Relaxed structures from a DFT study of interstitial Be at the 30° Shockley partial in Si (Fd-3m)

They can include metastable forms and reference structures, such as a clean host or a free molecule. Learned potentials proposed many of the starting structures, and made any amorphous part.

The defect in the dipole's cell (BeSi576, charge +2), relaxed in r2SCAN:
577
Lattice="20.5541 -18.8822 0.9265 19.5229 18.8822 -0.7957 0 0 15.3992" pbc="T T T"
Si 11.992 9.023 -0.317
Si 27.565 9.827 -0.265
Si 16.5 5.887 -0.151
Si 25.379 6.673 -0.174
Si 25.361 9.022 -0.185
Si 14.233 9.8 -0.201
Si 14.263 12.166 -0.175
Si 16.551 3.531 -0.085
Si 23.226 3.532 -0.071
Si 23.171 5.883 -0.125
Si 18.725 6.667 -0.123
Si 18.707 9.023 -0.139
Si 20.931 9.805 -0.134
Si 20.941 12.161 -0.105
Si 16.502 12.947 -0.117
Si 23.159 12.948 -0.131
Si 23.194 15.303 -0.065
Si 21.018 2.741 -0.046
Si 16.563 15.307 -0.038
Si 18.804 16.103 -0.018
Si 12.38 -0.409 0.14
Si 18.915 -0.396 0.082
Si 14.552 0.39 0.068
Si 21.12 0.388 0.062
Si 12.422 -2.776 0.266
Si 25.757 -2.748 0.256
Si 28.086 -6.663 0.404
Si 10.287 -6.031 0.436
Si 10.284 -3.723 0.436
Si 30.322 -5.844 0.505
Si 30.326 -3.451 0.45
Si 8.048 -6.724 0.555
Si 5.877 -2.774 0.671
Si 32.594 -2.724 0.831
Si 5.952 -0.394 0.85
Si 3.787 0.408 0.942
Si 39.548 -0.411 1.063
Si 37.355 0.398 1.123
Si 4.066 2.763 1.164
Si 6.333 3.529 1.244
Si 32.793 -0.379 1.294
Si 6.377 5.893 1.319
Si 33.096 3.604 1.438
Si 33.142 5.949 1.478
Si 8.626 6.645 1.518
Si 28.696 6.719 1.611
Si 28.688 9.059 1.63
Si 10.875 9.835 1.579
Si 9.185 -0.624 1.718
Si 10.949 2.693 1.681
Si 30.897 2.866 1.668
Si 13.136 5.877 1.681
Si 26.502 5.899 1.738
Si 15.359 9.026 1.738
Si 13.174 3.515 1.762
Si 26.548 3.547 1.792
Si 19.842 5.881 1.811
Si 15.367 6.664 1.759
Si 22.059 6.664 1.801
Si 22.038 9.016 1.788
Si 17.59 9.807 1.783
Si 24.253 9.8 1.751
Si 24.254 12.148 1.776
Si 17.609 12.166 1.813
Si 19.838 12.951 1.829
Si 24.478 0.392 1.943
Si 17.68 2.744 1.863
Si 24.35 2.744 1.852
Si 19.897 3.527 1.868
Si 19.888 15.307 1.901
Si 22.112 16.105 1.883
Si 15.598 -0.398 2.042
Si 22.272 -0.401 1.977
Si 28.818 -0.387 1.955
Si 11.246 0.367 2.037
Si 17.803 0.392 2.004
Si 17.962 -16.117 2.1
Si 20.19 -15.317 2.076
Si 20.178 -3.534 2.113
Si 15.726 -2.751 2.129
Si 22.396 -2.753 2.119
Si 20.242 -12.961 2.152
Si 15.827 -12.151 2.208
Si 22.472 -12.178 2.167
Si 15.825 -9.801 2.23
Si 22.487 -9.819 2.197
Si 18.041 -9.022 2.193
Si 24.72 -9.042 2.244
Si 18.017 -6.669 2.18
Si 24.707 -6.681 2.223
Si 13.571 -5.9 2.244
Si 20.235 -5.888 2.17
Si 13.528 -3.547 2.192
Si 26.897 -3.533 2.221
Si 26.938 -5.895 2.301
Si 9.169 -2.883 2.328
Si 29.121 -2.712 2.304
Si 30.87 0.61 2.279
Si 29.2 -9.855 2.402
Si 11.383 -9.052 2.356
Si 11.374 -6.716 2.374
Si 31.449 -6.665 2.464
Si 6.942 -5.956 2.5
Si 6.961 -3.618 2.546
Si 33.697 -5.91 2.66
Si 33.747 -3.545 2.74
Si 7.254 0.364 2.698
Si 36.013 -2.779 2.817
Si 2.713 -0.408 2.857
Si 0.521 0.399 2.91
Si 36.288 -0.425 3.039
Si 34.128 0.384 3.127
Si 7.476 2.705 3.152
Si 34.205 2.762 3.306
Si 32.027 6.716 3.424
Si 9.747 3.431 3.537
Si 9.752 5.822 3.477
Si 29.787 6.029 3.544
Si 11.992 9.026 3.532
Si 29.783 3.722 3.553
Si 11.987 6.646 3.578
Si 14.23 9.81 3.649
Si 27.581 9.811 3.585
Si 14.319 2.736 3.729
Si 27.649 2.766 3.718
Si 16.496 5.882 3.7
Si 23.181 5.882 3.723
Si 18.721 6.665 3.728
Si 25.391 6.676 3.672
Si 18.707 9.022 3.711
Si 25.368 9.025 3.664
Si 20.931 9.806 3.716
Si 14.254 12.18 3.673
Si 20.946 12.163 3.743
Si 23.168 12.95 3.716
Si 16.496 12.95 3.74
Si 27.688 0.4 3.848
Si 21.027 2.742 3.801
Si 16.545 3.525 3.768
Si 23.235 3.529 3.776
Si 16.551 15.309 3.817
Si 23.214 15.307 3.78
Si 18.789 16.104 3.839
Si 18.957 -0.395 3.92
Si 25.518 -0.402 3.917
Si 14.44 0.387 3.95
Si 21.162 0.389 3.9
Si 21.273 -16.116 3.995
Si 16.884 -15.308 4.046
Si 23.516 -15.322 4.02
Si 19.057 -2.748 4.027
Si 12.227 -0.427 4.047
Si 16.922 -12.953 4.113
Si 23.575 -12.963 4.095
Si 19.141 -12.168 4.085
Si 19.147 -9.812 4.114
Si 21.371 -9.032 4.118
Si 21.35 -6.676 4.104
Si 16.905 -5.889 4.105
Si 23.576 -5.899 4.132
Si 16.849 -3.536 4.052
Si 23.522 -3.544 4.066
Si 12.416 -2.773 4.123
Si 25.741 -2.749 4.107
Si 25.818 -12.189 4.161
Si 12.512 -9.832 4.242
Si 25.842 -9.822 4.183
Si 14.715 -9.024 4.165
Si 14.694 -6.675 4.155
Si 28.083 -9.045 4.299
Si 28.09 -6.665 4.252
Si 10.244 -5.911 4.295
Si 30.328 -5.848 4.349
Si 10.225 -3.55 4.301
Si 30.341 -3.46 4.288
Si 8.046 -6.725 4.407
Si 5.917 -2.793 4.513
Si 6.128 -0.431 4.636
Si 32.624 -2.74 4.657
Si 3.919 0.391 4.744
Si 30.929 0.608 4.73
Si 32.98 -0.409 5.024
Si 39.492 -0.411 4.956
Si 37.301 0.397 5.02
Si 4.079 2.754 5.003
Si 6.343 3.518 5.077
Si 6.384 5.886 5.16
Si 33.129 3.617 5.252
Si 33.145 5.953 5.322
Si 30.933 2.862 5.372
Si 8.63 6.642 5.363
Si 10.874 9.836 5.429
Si 10.922 2.68 5.545
Si 13.127 5.867 5.533
Si 28.693 6.726 5.506
Si 28.689 9.061 5.505
Si 13.158 3.5 5.616
Si 26.536 3.548 5.639
Si 26.498 5.9 5.595
Si 15.361 6.657 5.608
Si 22.062 6.663 5.647
Si 15.357 9.02 5.582
Si 22.038 9.015 5.636
Si 17.589 9.803 5.633
Si 24.252 9.797 5.6
Si 24.25 12.145 5.629
Si 28.982 -0.364 5.697
Si 17.687 2.745 5.71
Si 24.341 2.744 5.711
Si 19.903 3.527 5.716
Si 19.846 5.881 5.658
Si 17.613 12.163 5.659
Si 19.842 12.95 5.676
Si 19.895 15.307 5.743
Si 22.122 16.106 5.724
Si 15.634 -0.399 5.847
Si 17.831 0.393 5.826
Si 24.441 0.391 5.837
Si 20.183 -15.316 5.935
Si 22.246 -0.403 5.858
Si 17.957 -16.117 5.954
Si 20.238 -12.959 6.003
Si 22.468 -12.173 6.02
Si 15.829 -12.148 6.048
Si 22.487 -9.814 6.047
Si 18.041 -9.021 6.043
Si 18.015 -6.669 6.033
Si 20.232 -5.89 6.022
Si 13.535 -3.553 6.04
Si 20.174 -3.536 5.966
Si 15.732 -2.752 5.97
Si 22.39 -2.755 5.972
Si 11.089 0.349 5.987
Si 15.826 -9.8 6.079
Si 24.721 -9.036 6.095
Si 24.713 -6.673 6.071
Si 13.577 -5.906 6.085
Si 26.947 -5.884 6.146
Si 26.912 -3.517 6.064
Si 29.148 -2.696 6.132
Si 11.389 -9.069 6.173
Si 11.381 -6.73 6.171
Si 29.2 -9.857 6.25
Si 31.445 -6.663 6.314
Si 9.142 -2.872 6.305
Si 6.936 -5.961 6.355
Si 6.943 -3.623 6.425
Si 33.689 -5.904 6.518
Si 33.734 -3.535 6.598
Si 35.995 -2.77 6.675
Si 2.775 -0.407 6.657
Si 0.581 0.398 6.722
Si 7.088 0.394 6.65
Si 36.159 -0.408 6.93
Si 9.14 -0.62 6.96
Si 33.958 0.42 7.035
Si 7.447 2.723 7.021
Si 34.168 2.78 7.16
Si 9.745 5.827 7.33
Si 32.03 6.718 7.267
Si 9.732 3.44 7.392
Si 29.838 3.552 7.364
Si 29.831 5.911 7.384
Si 11.983 6.645 7.428
Si 11.992 9.024 7.379
Si 27.567 9.823 7.436
Si 16.501 5.887 7.548
Si 25.381 6.672 7.523
Si 25.362 9.02 7.515
Si 14.233 9.8 7.495
Si 14.263 12.167 7.511
Si 27.844 0.419 7.632
Si 14.332 2.736 7.574
Si 27.654 2.764 7.556
Si 16.552 3.531 7.614
Si 23.229 3.531 7.631
Si 23.172 5.882 7.576
Si 18.726 6.666 7.576
Si 18.708 9.022 7.561
Si 20.931 9.805 7.565
Si 20.941 12.161 7.594
Si 23.159 12.948 7.568
Si 16.502 12.95 7.585
Si 23.194 15.303 7.633
Si 25.633 -0.4 7.734
Si 21.021 2.74 7.655
Si 16.562 15.311 7.655
Si 18.803 16.104 7.683
Si 21.285 -16.116 7.84
Si 12.38 -0.41 7.839
Si 18.916 -0.397 7.783
Si 14.552 0.39 7.767
Si 21.122 0.387 7.764
Si 16.865 -15.31 7.896
Si 23.527 -15.324 7.863
Si 23.581 -12.965 7.939
Si 19.136 -12.169 7.936
Si 16.841 -3.534 7.905
Si 23.528 -3.538 7.913
Si 19.05 -2.749 7.879
Si 25.753 -2.749 7.95
Si 16.914 -12.954 7.959
Si 25.824 -12.196 8.005
Si 19.147 -9.812 7.963
Si 25.844 -9.827 8.029
Si 14.709 -9.028 8.013
Si 21.372 -9.031 7.969
Si 14.684 -6.678 8.008
Si 21.354 -6.674 7.952
Si 16.895 -5.888 7.957
Si 23.581 -5.895 7.98
Si 12.422 -2.776 7.964
Si 12.497 -9.815 8.094
Si 28.083 -9.046 8.147
Si 28.085 -6.665 8.101
Si 10.287 -6.032 8.131
Si 10.284 -3.724 8.133
Si 30.322 -3.454 8.137
Si 30.321 -5.845 8.2
Si 8.049 -6.727 8.255
Si 5.877 -2.775 8.37
Si 32.592 -2.727 8.522
Si 5.952 -0.394 8.548
Si 3.787 0.409 8.639
Si 39.551 -0.41 8.77
Si 37.36 0.401 8.814
Si 4.065 2.763 8.861
Si 6.333 3.529 8.943
Si 32.814 -0.38 8.968
Si 6.376 5.893 9.018
Si 33.099 3.609 9.12
Si 33.142 5.953 9.174
Si 8.626 6.644 9.217
Si 30.898 2.872 9.329
Si 28.699 6.716 9.307
Si 28.689 9.057 9.333
Si 10.875 9.832 9.277
Si 9.185 -0.624 9.415
Si 10.949 2.693 9.379
Si 13.136 5.877 9.379
Si 26.503 5.899 9.438
Si 15.359 9.026 9.435
Si 24.253 9.799 9.449
Si 13.174 3.514 9.461
Si 26.551 3.547 9.489
Si 19.843 5.88 9.51
Si 15.367 6.664 9.458
Si 22.059 6.664 9.5
Si 22.038 9.016 9.487
Si 17.59 9.806 9.483
Si 24.255 12.148 9.474
Si 17.61 12.166 9.51
Si 19.839 12.95 9.528
Si 28.82 -0.389 9.643
Si 24.484 0.391 9.643
Si 17.68 2.744 9.562
Si 24.353 2.744 9.557
Si 19.898 3.526 9.568
Si 19.891 15.306 9.599
Si 22.115 16.105 9.583
Si 15.597 -0.398 9.741
Si 22.276 -0.401 9.681
Si 11.246 0.367 9.736
Si 17.803 0.392 9.704
Si 17.961 -16.114 9.792
Si 20.19 -15.316 9.783
Si 20.242 -12.959 9.848
Si 20.178 -3.534 9.813
Si 15.726 -2.751 9.827
Si 22.396 -2.753 9.818
Si 22.473 -12.178 9.867
Si 15.828 -12.149 9.898
Si 15.825 -9.8 9.927
Si 22.486 -9.818 9.896
Si 18.042 -9.021 9.891
Si 24.72 -9.042 9.943
Si 18.017 -6.668 9.879
Si 24.705 -6.681 9.921
Si 13.571 -5.9 9.94
Si 20.235 -5.888 9.869
Si 13.527 -3.547 9.891
Si 26.891 -3.535 9.916
Si 30.885 0.612 9.921
Si 11.383 -9.052 10.039
Si 26.937 -5.897 9.998
Si 9.169 -2.883 10.026
Si 29.116 -2.716 9.988
Si 29.199 -9.856 10.101
Si 11.374 -6.716 10.068
Si 31.448 -6.668 10.158
Si 6.942 -5.956 10.199
Si 6.961 -3.618 10.245
Si 33.702 -5.931 10.355
Si 33.759 -3.566 10.407
Si 7.255 0.365 10.396
Si 36.015 -2.773 10.517
Si 2.721 -0.409 10.559
Si 0.531 0.399 10.609
Si 36.307 -0.412 10.748
Si 34.124 0.358 10.841
Si 7.477 2.705 10.851
Si 34.205 2.797 11.01
Si 32.01 6.75 11.091
Si 9.748 3.431 11.236
Si 29.797 3.711 11.22
Si 9.752 5.822 11.177
Si 29.785 6.026 11.249
Si 11.993 9.025 11.231
Si 11.988 6.644 11.277
Si 14.232 9.805 11.349
Si 27.58 9.813 11.283
Si 14.318 2.736 11.428
Si 27.654 2.771 11.421
Si 16.495 5.882 11.399
Si 23.18 5.883 11.423
Si 18.721 6.664 11.427
Si 25.39 6.677 11.37
Si 18.707 9.021 11.41
Si 25.367 9.026 11.364
Si 20.931 9.806 11.414
Si 14.257 12.174 11.373
Si 20.947 12.163 11.442
Si 16.497 12.95 11.438
Si 23.168 12.949 11.415
Si 27.704 0.405 11.543
Si 21.026 2.742 11.502
Si 16.544 3.525 11.467
Si 23.234 3.53 11.476
Si 16.553 15.311 11.516
Si 23.217 15.307 11.479
Si 18.794 16.101 11.539
Si 18.956 -0.394 11.62
Si 25.529 -0.402 11.62
Si 14.439 0.387 11.648
Si 21.161 0.39 11.6
Si 21.283 -16.116 11.693
Si 23.524 -15.321 11.721
Si 19.058 -2.747 11.727
Si 12.226 -0.427 11.746
Si 16.907 -15.307 11.761
Si 23.577 -12.963 11.795
Si 16.922 -12.947 11.804
Si 19.146 -12.167 11.784
Si 19.147 -9.809 11.813
Si 21.373 -9.031 11.818
Si 21.35 -6.675 11.803
Si 16.906 -5.886 11.804
Si 23.577 -5.898 11.831
Si 16.849 -3.534 11.752
Si 23.523 -3.542 11.766
Si 12.415 -2.772 11.822
Si 25.744 -2.748 11.806
Si 25.819 -12.19 11.861
Si 12.506 -9.803 11.937
Si 25.841 -9.823 11.882
Si 14.717 -9.017 11.86
Si 14.694 -6.669 11.854
Si 28.082 -9.05 11.999
Si 28.082 -6.671 11.951
Si 10.243 -5.91 11.991
Si 30.324 -5.87 12.049
Si 10.224 -3.549 11.999
Si 30.302 -3.483 11.981
Si 8.046 -6.723 12.107
Si 5.919 -2.793 12.212
Si 32.608 -2.891 12.346
Si 6.133 -0.431 12.336
Si 3.925 0.39 12.444
Si 30.938 0.582 12.364
Si 32.979 -0.574 12.715
Si 39.51 -0.415 12.657
Si 37.322 0.399 12.722
Si 4.085 2.754 12.702
Si 6.348 3.518 12.777
Be 33.031 1.623 12.857
Si 6.385 5.886 12.86
Si 33.136 3.807 12.963
Si 33.139 6.128 13.024
Si 30.942 2.888 13.076
Si 8.631 6.641 13.063
Si 10.874 9.831 13.13
Si 10.922 2.68 13.245
Si 13.127 5.867 13.233
Si 28.689 6.726 13.206
Si 28.686 9.064 13.204
Si 13.158 3.499 13.316
Si 26.538 3.552 13.341
Si 26.494 5.903 13.294
Si 15.361 6.657 13.308
Si 22.06 6.664 13.346
Si 15.357 9.02 13.284
Si 22.037 9.016 13.335
Si 17.59 9.802 13.331
Si 24.251 9.798 13.299
Si 24.25 12.146 13.329
Si 28.978 -0.351 13.413
Si 17.684 2.745 13.409
Si 24.342 2.745 13.411
Si 19.9 3.528 13.415
Si 19.844 5.881 13.357
Si 17.614 12.162 13.358
Si 19.843 12.948 13.375
Si 19.898 15.305 13.444
Si 22.125 16.105 13.423
Si 15.632 -0.398 13.546
Si 17.829 0.394 13.524
Si 24.443 0.393 13.536
Si 20.204 -15.312 13.635
Si 22.247 -0.402 13.556
Si 17.982 -16.119 13.657
Si 20.242 -12.956 13.703
Si 22.472 -12.17 13.72
Si 15.863 -12.12 13.749
Si 22.489 -9.811 13.747
Si 18.05 -9.011 13.743
Si 18.018 -6.661 13.733
Si 20.235 -5.886 13.722
Si 13.534 -3.551 13.74
Si 20.176 -3.533 13.665
Si 15.732 -2.751 13.669
Si 22.392 -2.753 13.672
Si 11.089 0.348 13.687
Si 15.832 -9.774 13.78
Si 24.724 -9.032 13.795
Si 24.716 -6.668 13.771
Si 13.576 -5.903 13.784
Si 26.953 -5.878 13.848
Si 26.915 -3.507 13.765
Si 29.16 -2.689 13.843
Si 11.383 -9.057 13.873
Si 11.378 -6.721 13.871
Si 29.2 -9.859 13.951
Si 31.443 -6.669 14.02
Si 9.143 -2.872 14.005
Si 6.936 -5.959 14.054
Si 6.943 -3.622 14.125
Si 33.693 -5.925 14.223
Si 33.743 -3.559 14.325
Si 35.998 -2.774 14.376
Si 2.782 -0.408 14.357
Si 0.59 0.398 14.424
Si 7.09 0.393 14.351
Si 36.17 -0.405 14.619
Si 9.141 -0.62 14.661
Si 33.94 0.38 14.74
Si 7.448 2.723 14.722
Si 34.159 2.811 14.843
Si 9.745 5.827 15.031
Si 32.012 6.752 15.002
Si 9.732 3.439 15.093
Si 29.852 3.546 15.101
Si 29.825 5.911 15.082
Si 11.984 6.644 15.129
Si 14.331 2.736 15.274
Si 27.656 2.767 15.255
Si 25.63 -0.399 15.432
Si 27.842 0.425 15.353
Si 21.296 -16.117 15.542
Si 16.882 -15.318 15.586
Si 23.535 -15.323 15.563
Si 23.584 -12.964 15.639
Si 19.138 -12.173 15.636
Si 16.841 -3.532 15.604
Si 23.53 -3.537 15.613
Si 19.05 -2.748 15.579
Si 16.91 -12.954 15.667
Si 25.826 -12.194 15.705
Si 19.146 -9.813 15.665
Si 25.845 -9.825 15.73
Si 14.711 -9.02 15.719
Si 21.372 -9.032 15.669
Si 14.684 -6.672 15.709
Si 21.355 -6.674 15.652
Si 16.896 -5.885 15.657
Si 23.582 -5.894 15.681
Si 12.491 -9.787 15.8
Si 28.084 -9.045 15.848
